Ba-doped Pbcn HfO2 (9.38 cat.% Ba) with compensating O vacancies on 4.69% of O sites, stress-free, one quasi-random Hf29Ba3O61 cell
functional: HSE06 on r²SCAN+rVV10 geometries
remark: not checked against measurements; a more distorted form of the stress-free polar phase is lower
highest filled level relative to the polar Pca21 phase's (aligned at the anions): -0.12 eV
lowest empty level relative to the polar Pca21 phase's (aligned at the anions): 0.27 eV